- amorphous form of InGaZnO<sub>4</sub>, Ga atom (neighbours O at 1.85, 1.85 and 1.87 Å; H at 1.59 Å; nearest metal Ga at 3.03 Å; 1.59 Å from the defect) at an O vacancy holding two H (charge 0; as two H on metals; the missing O was bonded to 1 In and 2 Ga; nearest metals Ga at 2.0 Å, Ga at 2.0 Å, In at 2.4 Å, Zn at 2.9 Å and Zn at 3.0 Å): LAK ΔSCF on r²SCAN geometries (remark: not checked against measurements; a learned potential made the glass) gallium 2p core-level binding energy minus its mean value in the film without defects 0.16 eV
- non-crystalline In-Ga oxide of metal composition In:Ga = 3:1, O atom (bonded to 4 In at 2.09 to 2.25 Å), quenched, defect-free, sample ID 4: r2SCAN (remark: such values missed their lab check; a learned potential made the glass) ¹⁷O C_Q -3.16 MHz, EFG tensor asymmetry 0.40
- Ru(Me-amd)(CO)2 adsorbed on Ru/Si-terminated CsCl-type RuSi(110), Me-amd: N,N'-dimethylacetamidinate: optB88-vdW//rev-vdW-DF2 (remark: the same calculation in rev-vdW-DF2 missed its lab check) reaction energy of formation from solid ruthenium and the gases CH<sub>4</sub>, NH<sub>3</sub>, H<sub>2</sub>O and H<sub>2</sub> 5.79 eV
- interstitial fluorine impurity at the (101) twin interface in C54 TiSi<sub>2</sub>, 1.24 nm⁻² solute, setting a < b < c: r2SCAN minimum F-Si internuclear distance 1.69 Å, minimum F-Ti internuclear distance 2.21 Å, F solute Bader net charge -0.98 e, expansion normal to the boundary relative to the clean boundary 0.13 Å
- a-SiO<sub>2</sub> (4.1 OH/nm²), C atom (in C2H4; bonded to 2 H and C, and to Si of the surface) of reacted C2H4 (inserted into a surface Si-O bond), 0.69 nm⁻² coverage: HSE06 ΔSCF on r²SCAN+rVV10 geometries (remark: its lab check passed, but had no case like this; one small patch, and a learned potential made the glass; the surface is metastable, as it has a lower form; other products may be lower) C 1s XPS binding energy referred to the vacuum level of the surface before adsorption and calibrated to a single measured peak 290.48 eV
- gas-phase dissociative ionization e⁻ + SiF3(OMe) → SiF2(OMe)⁺ + F + 2 e⁻: ωB97M-V//ωB97X-D3(BJ) (remark: not checked against measurements) thermodynamic threshold (T = 0 K) 14.81 eV
- reaction of OH⁻ with Si(OSiH<sub>3</sub>)(GeH<sub>3</sub>)<sub>2</sub>-GeH<sub>3</sub> in water, breaking the Si–Ge bond (cluster model of native-oxide-covered SiGe), 3 additional explicit water molecules, 1 M etchant, associative mechanism: PBE0-D3(BJ)/SMD//B3LYP-D4 (remark: this method missed its lab check; the change with temperature is unreliable; rough, as its top isn't a saddle; ωB97M-V's barriers for Ge and SiGe are far above those from measured etch rates) log₁₀(k<sub>TST</sub>/s⁻¹) per bond (80 °C, [etchant] = 1 M) 5.5
- Sc3RuC4 (C2/m), r2SCAN structure, axes b < c < a: r²SCAN + SOC ρλ product (constant mean free path, from the direction-averaged conductivity) 29.2 ×10⁻¹⁶ Ω m²
- post-reaction complex of the gas-phase protolysis MoOF<sub>4</sub> + HCl → MoOClF<sub>3</sub> + HF, S = 0: ωB97X-D3(BJ) entropy minus the summed entropies of the isolated reactants, all at 1 bar and 298 K -114.8 J/(mol K), total Hirshfeld charge of the reactant 1 fragment -0.03 e
- hydroxylated α-Al<sub>2</sub>O<sub>3</sub>(0001) termination with 15.3 μ-OH/nm², intact adsorbed ZnCl2, 0.73 nm⁻² coverage: r²SCAN on r²SCAN+rVV10 geometries vacuum level (VL) shift due to the adsorbate, referenced to the adsorbate-free surface 1.53 eV
- the reaction CH3CHCHC(CH3)O* → CH3CCHC(CH3)O* + H* on Al/Ni-terminated NiAl(110): harmonic transition-state theory on r²SCAN+rVV10//rev-vdW-DF2 (remark: the same calculation in rev-vdW-DF2 missed its lab check on barriers) log10(k<sub>f</sub>/s⁻¹) at 200 °C 5.5, log10(k<sub>f</sub>/s⁻¹) at 300 °C 6.9, log10(k<sub>f</sub>/s⁻¹) at 400 °C 7.9, log10 of the reverse rate constant in s⁻¹ at 300 °C, per site at unit coverages 8.2, common logarithm of the reaction probability per molecule striking the surface from the gas at 300 °C 0.0
- a shorted capacitor of polar (Pca21) Hf0.5Zr0.5O2 (001) between Ti-ended TiN(111) electrodes, 8 cation planes thick, ordered alloy, rock-salt TiN strained to fit the film, abrupt single-domain model, polarization counted from cubic fluorite, with 1/2 N added for each outermost cation at its top interface, polarized away from the top interface: r²SCAN+rVV10 (remark: the same calculation in HSE06 missed its lab check; the film became distorted at an interface) electron SBH at the interface on the tail side of the polarization vector 1.12 eV, electron barrier height for polarization directed toward the interface 0.48 eV, depth of the valence-band maximum below the electrode Fermi level (P away from the interface) 3.46 eV, φ<sub>Bp</sub> at the interface where P points from the film into the electrode 4.09 eV
- Li2AgGe (R-3m), r2SCAN structure: r²SCAN + SOC product of bulk resistivity and electron mean free path for current along a, with constant mean free path 17.1 ×10⁻¹⁶ Ω m², ρλ along the c axis at constant λ 73.2 ×10⁻¹⁶ Ω m², ρλ product (constant mean free path, from the direction-averaged conductivity) 23.0 ×10⁻¹⁶ Ω m²
- an isolated pair of neutral Ti and Ba atoms, lowest electronic state found, head-on collision, by centre-of-mass energy: scalar-relativistic CCSD(T) (remark: not checked against measurements; less sure, as one determinant describes the pair poorly) minimum interatomic separation R<sub>min</sub> in a collision at 1 eV 2.344 Å, minimum interatomic separation R<sub>min</sub> in a collision at 3 eV 2.027 Å, minimum interatomic separation R<sub>min</sub> in a collision at 10 eV 1.739 Å, minimum interatomic separation R<sub>min</sub> in a collision at 30 eV 1.456 Å
- amorphous In-Ga-Zn oxide (In:Ga:Zn = 4:2:3), 32 In atoms, defect-free, quenched sample 6: r2SCAN (remark: such values missed their lab check, which had only other elements; a learned potential made the glass) absolute indium-115 quadrupolar coupling C_Q averaged over all indium atoms 182 MHz, magnitude of the ¹¹⁵In quadrupole coupling constant C_Q averaged over the 3 atoms with 4 O nearest neighbors 149 MHz, magnitude of the ¹¹⁵In quadrupole coupling constant C_Q averaged over the 19 atoms with 5 O nearest neighbors 196 MHz, magnitude of the ¹¹⁵In quadrupole coupling constant C_Q averaged over the 10 atoms with 6 O nearest neighbors 164 MHz
- reaction Al(N(CH3)2)2(Cp)* → Al(N(CH3)2)2* + (Cp)* on Al-terminated Al3Ti(110): rev-vdW-DF2 (remark: this method missed its lab check; the barrier may be too low, as DFT didn't follow the whole path) activation energy (E<sub>a</sub>) relative to the adsorbed reactant state 0.50 eV, apparent activation energy relative to the gas-phase reactant -2.23 eV